- B2 TbTl: r2SCAN E_f -0.47 eV/atom